1. ordered CaIn1.5Ga0.5Te4 (Pm, no. 6), biaxially strained by +1.2% in the (010) plane: PBEsol strain energy per atom 1.881 meV/atom, mean biaxial stress (tension positive) 0.760 GPa
2. W3MoS5Se3 (P3m1), -0.8% uniaxial strain along [11-20]: CHGNet 0.3.0+D3(BJ) (machine-learned potential) strain energy per atom 0.457 meV/atom, uniaxial stress (tension positive) -1.011 GPa
3. RaS2 (C2/c, no. 15), (001) biaxial strain, ε_∥ = +1.6%, ε_⊥ = 0: PBEsol strain energy per atom 3.561 meV/atom, mean biaxial stress (tension positive) 1.139 GPa
4. C40 chromium disilicide (P6_222, no. 180), (0001) biaxial strain, ε_∥ = -1.5%, ε_⊥ = 0: r2SCAN strain energy per atom 8.945 meV/atom, mean biaxial stress (tension positive) -8.597 GPa